Computed values

GGA-PBE run on SnGeSi2O8 (space group Pm), +0.75% biaxial strain in the (001) plane finished: theoretical minimum direct band gap = 2.276 eV